Computed values

| Compound | Case | Method | Remark | Result |
|---|---|---|---|---|
| Ru(0001), with a quarter layer of O in hcp hollows (2×2) | band of the C-H stretch of CH2 bonded to C and Ru (the lower in wavenumber of 2 such; one mode per cell) at the reacting site after the step Pt(MeCp)Me3 → C9H15Pt* + H* (Pt(MeCp)Me3 dissociates at a C-H bond of the ring's methyl), 1.0 nm² cell | r²SCAN+rVV10 | the product may have lower forms | mean bond distance of the stretching bonds 1.099 angstrom; bond-parallel Cartesian force constant k∥ between the two bonded atoms 28.4 eV/Å² |
| α-cristobalite SiO2(101) with a single-silanol density of 4.9 nm⁻² | band of the Si-O stretch of OH bonded to Si (2 modes per cell) at the reacting site before the step Hf-O-H* + InMe3 → Hf-O-InMe2* + CH4 (earlier: HfCl4 binds at O-H and loses Cl as HCl, then H2O replaces the grafted group's Cl with OH, releasing HCl (three times)), 1.6 nm² cell | rev-vdW-DF2 | - | mean bond distance of the stretching bonds 1.629 angstrom |
| hydroxylated m-HfO2(-111) (2.3 terminal OH and 2.3 μ-OH per nm²) | band of the Hf-O stretch of OH bonded to two Hf (the lower in wavenumber of 2 such; one mode per cell) at the reacting site before the step O-HfCl3* + H2O → O-HfCl2(OH)* + HCl (earlier: HfCl4 binds at O-H and loses Cl as HCl), 1.3 nm² cell | GGA-PBEsol | - | mean bond distance of the stretching bonds 2.143 angstrom |
| otherwise clean Si(001)-2×1, with its top layer of Ge | band of the antisymmetric Si-H stretch of SiH2 bonded to two Ge (one mode per cell) at the reacting site before the step SiH2* → SiH* + H* (bridging neighbouring atoms of two dimers in one row (Ge and Ge)), 2.4 nm² cell | r²SCAN+rVV10 | - | mean bond distance of the stretching bonds 1.491 angstrom; bond-parallel Cartesian force constant k∥ between the two bonded atoms 16.3 eV/Å² |
| β-Si3N4(10-10) covered with NH2 (4.5 nm⁻²) and NH (4.5 nm⁻²) | band of the antisymmetric N-H stretch of weakly hydrogen-bonded NH2 bonded to Si (one mode per cell) at the reacting site after the step N-H* + Hf(NMe2)4 → N-Hf(NMe2)3* + HNMe2, 1.3 nm² cell | GGA-PBEsol | the product may have lower forms | mean bond distance of the stretching bonds 1.029 angstrom |